BiSb [#160], +1.5% uniaxial strain along [0001]; DFT-PBEsol; lowest optical phonon at the zone centre (negative if imaginary): 93.50 cm⁻¹
Pb₂LiZr [#129]; PET-MAD-S 1.6 (machine-learned potential); lowest optical phonon at the zone centre (negative if imaginary): 36.67 cm⁻¹
AgNi [#194]; EAM (force field); lowest optical phonon at the zone centre (negative if imaginary): 52.54 cm⁻¹
AlGa₃InSbAs₄ [#8]; MACE-MPA-0 (machine-learned potential); lowest optical phonon at the zone centre (negative if imaginary): 48.47 cm⁻¹
NiWSi₂ [#123]; MACE-MPA-0 (machine-learned potential); lowest optical phonon at the zone centre (negative if imaginary): 59.29 cm⁻¹
Ge₇C [#8]; MACE-MPA-0 (machine-learned potential); lowest optical phonon at the zone centre (negative if imaginary): 68.87 cm⁻¹
Al₂In₄P₃Sb₂As [#8]; PET-OMAD-S (machine-learned potential); lowest optical phonon at the zone centre (negative if imaginary): 32.79 cm⁻¹
GaInSSe [#187]; r2SCAN+rVV10; lowest optical phonon at the zone centre (negative if imaginary): 19.57 cm⁻¹
InAl₅N₆ [#157], -3% biaxial strain in the (0001) plane; PET-OMAD-S (machine-learned potential); lowest optical phonon at the zone centre (negative if imaginary): 154.8 cm⁻¹
RuCu3 [P4/mmm]; PET-OMat-S (machine-learned potential); lowest optical phonon at the zone centre (negative if imaginary): 108.7 cm⁻¹
PbCd2SSe2 [P-3m1], +2.4% biaxial strain in the (0001) plane; DFT-PBE; lowest optical phonon at the zone centre (negative if imaginary): -51.77 cm⁻¹
AlZnPdSc [#216]; DFT-PBE; lowest optical phonon at the zone centre (negative if imaginary): 103.7 cm⁻¹
cubic CsO₄Cl; DFT-PBE; lowest optical phonon at the zone centre (negative if imaginary): 22.94 cm⁻¹; mean electronic relative permittivity: 2.091
Si₃H, 2D form, -1% biaxial strain in its plane; DFT (LDA); lowest optical phonon at the zone centre (negative if imaginary): 67.37 cm⁻¹
AlScYN₃ [#44]; DFT-PBEsol; lowest optical phonon at the zone centre (negative if imaginary): -218.8 cm⁻¹
wurtzite InAs; GFN1-xTB (tight binding); lowest optical phonon at the zone centre (negative if imaginary): 14.95 cm⁻¹